First-principles data

## Pt3TeSe5 (R3)
HSE06+D3(BJ) results
density of states within about 0.4 eV of the Fermi level: 0.205 states/eV per atom
energy of mixing from PtSe2 and PtTe2 in the P-3m1 structure: 11.04 meV/atom

## B4NAs2Sb (I-42m), at 0.5 GPa
DFT-r2SCAN results
lowest optical phonon at the zone centre (negative if imaginary): 193.2 cm⁻¹
mean electronic relative permittivity: 10.35
long-wavelength refractive index (mean over directions): 3.217